Calculated properties

* amorphous Al2O3 with 7.2 OH per nm², reaction [C2H3O2]* + Mo(MeCp)(CO)2(NO) → [C2H3O2]Mo(MeCp)(CO)(NO)* + CO (Mo(MeCp)(CO)2(NO) = dicarbonyl(methylcyclopentadienyl)(nitrosyl)molybdenum) at a full inhibitor layer of acetic acid (bound by AcOH + OH* → C2H3O2* + H2O; 5.4 per nm²), less one molecule per cell,, 1.11 nm² cell, gas at 10 Pa: transition-state theory on ωB97M-V//r2SCAN+rVV10 (remark: not checked against measurements; an unconfirmed saddle; one patch of a glass that a learned potential made; the reference layer relaxed to a lower form; the slab has a lower form; with estimated vibrations) Arrhenius activation energy for reaction from the adsorbed state (250 °C) 1.92 eV, log10(k/s⁻¹) from the adsorbed state at 250 °C -5.6, log10 of the reverse rate constant in s⁻¹ at 250 °C 3.5, log10 of the reaction probability at 250 °C -14.4